Calculated properties

vanadium diselenide (VSe2) [P-6m2, No. 187] / SCAN+rVV10 / net magnetic moment μ: 0.33 μ_B/atom
Fe4Co3PtNi2 [Amm2], (010) surface, 5.4 Å film / HSE / net magnetic moment μ: 2.06 μ_B/atom
Mn4FeCo3Al4 [I4mm, No. 107] / N12 / net magnetic moment μ: 0.54 μ_B/atom
Co2Pt6Ni [Fmmm, No. 69] / BEEF-vdW / net magnetic moment μ: 0.76 μ_B/atom
NaLiTiCrSe4 [P2/m, No. 10] / WC / net magnetic moment μ: 0.50 μ_B/atom
ZrVSe4 [P21, No. 4] / HSEsol / net magnetic moment μ: 0.17 μ_B/atom
Ce2Ni2Sn (010) [Immm, No. 71], 11.5 Å film / r²SCAN / net magnetic moment μ: 0.40 μ_B/atom
Co2Ni, (001) film, about 10 Å thick ({100} on the underlying cubic axes), with Fe for the outermost Co / GGA-PBEsol / net magnetic moment μ: 1.54 μ_B/atom
Ni5O8 [C2/m, No. 12] / HSE (remark: not the ground state) / net magnetic moment μ: 0.31 μ_B/atom
Sr3Co2O4Cl2 [I4/mmm], (101) surface, 7.6 Å film / GGA-PBEsol / net magnetic moment μ: 0.42 μ_B/atom
FeNiZn2 [P4/mmm], (110) surface, 3.7 Å film / HSE / net magnetic moment μ: 0.69 μ_B/atom
Sc4TiIn5 (110) [P4/mmm, No. 123], 8.8 Å film / GGA-PBEsol (remark: doubtful: two programs disagree under PBEsol) / net magnetic moment μ: 0.04 μ_B/atom